Task: estimate the PBEsol result for MoGeO4 in I41md (remark: without LO-TO splitting).
Answer: ω_max(Γ) 708 cm-1

Q: What does HSE06 give for Bi substituting for Te (site 4 of 4) in Ge7S2SeTe4 in Cm (1 in 12)?
A: The calculated energy gap between occupied and unoccupied states is 0.000 eV.

Q: What does HSE06 give for the orthorhombic VPd5 (010) surface in Cmmm (17.1 Å film)?
A: The electronic density of states near the Fermi level (within about 0.2 eV) is 0.493 states/eV per atom, the spin polarization near E_F is 31.25 % and the largest on-site spin moment is 1.991 μ_B.

Q: What does PBEsol give for the (010) surface of Sr2PdAuIn4 in Amm2 (6.8 Å film)?
A: The electronic density of states near the Fermi level (within about 0.2 eV) is 0.618 states/eV per atom.

Task: estimate the r2SCAN result for the tetragonal Y3AuZn2 (110) surface in P4/mmm (10.0 Å film).
Answer: surface energy γ 1.13 J/m^2

Task: estimate the r2SCAN+rVV10 result for orthorhombic ordered Ba0.5Sr0.5CdHg in Imm2 (remark: doubtful: it includes the strain energy of another functional's geometry).
Answer: E_f -0.40 eV per atom

Task: estimate the HSE06 result for the trigonal Cs2PbF6 (11-20) surface in P-3m1 (12.8 Å film).
Answer: electron affinity χ 3.80 eV

Task: estimate the SCAN+rVV10 result for Se-site Br in tetragonal HfGeSe in P4/nmm (1 in 16) (remark: doubtful: it includes the strain energy of another functional's geometry).
Answer: substitutional energy 0.98 eV

Q: What does HSE06+D3(BJ) give for monoclinic ordered Hf0.5Zr0.5SSe in P2/m?
A: The calculated maximum bandgap in the neighbourhood of the Fermi energy is 1.202 eV and the calculated energy gap between occupied and unoccupied states is 1.202 eV.

Q: What does r2SCAN+SOC give for a neutral Sc vacancy (next to 2 As, 1 Ge and 3 Te) in Sc4GeAsTe2 in P2/m (32-atom cell, from the pure elements) (remark: doubtful: it includes the strain energy of another functional's geometry)?
A: The formation energy is 2.72 eV.

Q: What does vdW-DF-C09 give for a film, in (010) orientation, of ordered Sr0.5Ca0.5Ga (about 8 Å thick (on the ordered crystal's own axes), with Cd for the outermost Ca)?
A: The calculated energy gap is 0.00 eV.

Q: What does PBEsol give for As-site S (next to 3 Ga and 1 In) in orthorhombic ordered In0.5Ga0.5As in Pmm2 (1 in 12)?
A: The calculated energy gap between occupied and unoccupied states is 0.000 eV.

Task: estimate the HSE06 result for tetragonal Ca5Ga in P4/mmm (remark: doubtful: it includes the strain energy of another functional's geometry).
Answer: E_f -0.14 eV per atom

Task: estimate the MEAM (force field) result for the monoclinic CrCo5 (100) surface in C2/m (3.7 Å film).
Answer: surface energy γ 2.17 J/m^2

Q: What does PBEsol give for YRh2PdGa4 in R-3m?
A: The volume is 16.2 Å³ per atom.

Q: What does HISS give for the pseudobrookite-type FeTi2O5 (001) surface (5.0 Å film)?
A: The magnetization M is 0.50 μB/atom.

Task: estimate the PBEsol+DMFT result for Nb2CrCo in P4/mmm.
Answer: calculated energy gap 0.00 eV

Q: What does optPBE-vdW give for the neutral Sb self-interstitial in monoclinic Y6Bi2Sb3Te in C2/m (36-atom cell)?
A: The electronic density of states near the Fermi level (within about 0.4 eV) is 0.262 states/eV per atom.

Task: estimate the PET-OMat-S (machine-learned potential) result for triclinic Ti3Rh3Pt3Cu2Pd in P-1.
Answer: G_H 99.39 GPa, E_Hill 257.0 GPa, Γ-point frequency of the computational cell's topmost phonon branch 241.6 cm-1, ΔE_mix vs. Pmmm TiRhPtPd and Pmmm TiRhPtCu -2.130 meV atom⁻¹, polycrystalline Poisson's ratio ν (Hill average) 0.293 and longitudinal wave speed c_L in a polycrystal 5.267 km s⁻¹

Task: estimate the PET-OMat-S (machine-learned potential) result for orthorhombic Co5NiGa6 in Cmmm.
Answer: G_H 43.47 GPa, E_Hill 119.9 GPa, polycrystalline Poisson's ratio ν (Hill average) 0.379, longitudinal wave speed c_L in a polycrystal 5.022 km s⁻¹, polycrystalline transverse sound velocity 2.215 km s⁻¹ and Θ_D (elastic) 324.7 K

Q: What does PBEsol give for monoclinic Cu2Ge3O8 in C2/m (remark: not the ground state)?
A: The volume is 10.4 Å³ per atom.

Q: What does r2SCAN give for Mg4Ag5Sn in P4/mmm?
A: The electronic density of states near the Fermi level (within about 0.2 eV) is 0.269 states/eV per atom.

Task: estimate the SevenNet-0 (machine-learned potential) result for tetragonal Mn2FePdNi2 in P4mm (remark: doubtful: it relaxed to a cell whose proportions differ from the given one's by over 8%).
Answer: compression modulus 146 GPa

Task: estimate the r2SCAN result for the monoclinic GaAl2P2Sb (010) surface in Cm (4.0 Å film).
Answer: VBM depth below vacuum 5.81 eV

Task: estimate the PBEsol result for the orthorhombic TiIn (001) surface in Pmma (10.2 Å film).
Answer: surface energy γ 1.27 J/m^2

Task: estimate the PBEsol+DMFT result for monoclinic ordered PtSnMo0.5W0.5S6 in C2.
Answer: max. long-lived d moment (PM state) 0.342 μ_B and max. instantaneous d moment 1.905 μ_B

Q: What does HSE06 give for monoclinic Hg2Mg2Zn2SSe5 in Cm?
A: The ΔE_mix vs. Cm Hg2Zn4SSe5 and Cm Hg2Mg4SSe5 is 4.122 meV atom⁻¹.

Q: What does PET-OMat-S (machine-learned potential) give for Se-site As in tetragonal MnFe3Se4 in P-42m (1 in 16) (remark: doubtful)?
A: The substitutional energy is 0.61 eV.

Q: What does HSE06 give for the tetragonal CoPdP (100) surface in P4/nmm (5.3 Å film) (remark: doubtful: it includes the strain energy of another functional's geometry)?
A: The surface energy γ is 1.86 J/m^2.

Q: What does HISS give for orthorhombic Y3Si4 in Cmcm?
A: The electronic density of states near the Fermi level (within about 0.4 eV) is 0.271 states/eV per atom.

Task: estimate the r2SCAN result for Ti substituting for Ta (6-fold site) in Ta4AlC3 in P63/mmc (12.5% Ti).
Answer: a 3.108 Å, c-axis length 24.13 Å, doped-site bond distance d_avg, averaged over the 6 nearest neighbours 2.196 Å and volumetric strain based on volume per atom -1.265 %

Q: What does HSE06 give for monoclinic CdGePAs in C2?
A: The calculated maximum bandgap in the neighbourhood of the Fermi energy is 1.049 eV and the calculated energy gap between occupied and unoccupied states is 1.049 eV.